First-principles data

CsIn₃ [I-4m2], ε_[001] = -0.5%, uniaxial
functional: r2SCAN
elastic strain energy: 0.167 meV/atom
uniaxial stress σ (positive in tension): -0.269 GPa

Nb₃MoRu₂ [P4/mmm], ε_[001] = -0.75%, uniaxial
functional: PET-OMAD-S (machine-learned potential)
elastic strain energy: 0.750 meV/atom
uniaxial stress σ (positive in tension): -2.021 GPa

Mn₂Fe₃Ni₂ [I4mm], (110) plane strained biaxially by -3%
functional: MACE-MPA-0 (machine-learned potential)
elastic strain energy: 14.59 meV/atom
average in-plane stress (tensile positive): -7.370 GPa

Rb₂K₂ZnP₂ [R-3m], ε_[1-100] = +3.6%, uniaxial
functional: PBEsol
elastic strain energy: 3.159 meV/atom
uniaxial stress σ (positive in tension): 0.794 GPa

VPd₆Au₂ [C2/m], [001], [010] shear strain component = +4.5%
functional: PET-OMat-S (machine-learned potential)
elastic strain energy: 7.956 meV/atom
shear stress: 3.645 GPa

Ta2Nb2VC5 [R3m], +1.5% biaxial strain in the (0001) plane, other dimensions held
functional: PBEsol
remark: doubtful
elastic strain energy: 10.69 meV/atom

PbTe [P6₃/mmc], ε_[0001] = -2%, uniaxial
functional: GFN1-xTB (tight binding)
elastic strain energy: 2.141 meV/atom
uniaxial stress σ (positive in tension): -1.119 GPa

LiCN [Pnma], [001], [010] shear strain component = +3.6%
functional: PBEsol
elastic strain energy: 0.182 meV/atom
shear stress: 0.095 GPa

NbP2 [C2/m], +3% biaxial strain in the (001) plane
functional: HSE06
elastic strain energy: 28.35 meV/atom
average in-plane stress (tensile positive): 8.753 GPa

IrCo₃Ni [Imm2], (010) plane strained biaxially by +1%
functional: PET-OMat-S (machine-learned potential)
elastic strain energy: 1.843 meV/atom
average in-plane stress (tensile positive): 2.468 GPa

CaRh₃Ge₂ [P6/mmm], ε_[0001] = -3%, uniaxial
functional: HSE06
remark: doubtful
elastic strain energy: 9.634 meV/atom

BaTl₂Se₂O₈ [R-3m], [0001], [11-20] shear strain component = +5.4%
functional: PET-OMAD-S (machine-learned potential)
elastic strain energy: 1.914 meV/atom
shear stress: 0.659 GPa